Calculated properties

## SrCaAuAs (space group F-43m)
r2SCAN+rVV10 results
strontium phonon band centre: 116 cm-1
calcium phonon band centre: 146 cm-1
gold phonon band centre: 48 cm-1
arsenic phonon band centre: 114 cm-1

## marcasite-type CoTe2
r²SCAN results
cobalt phonon band centre: 181 cm-1
tellurium phonon band centre: 119 cm-1